According to DFT-r2SCAN, a C-on-Zn substitution (CZn) in zinc-blende ZnTe (neutral) has a distance from C to Te (the 4 nearest Te) of 2.46 Å and a stretching force constant between C and Te (the 4 nearest Te) of 2.1 eV/Å².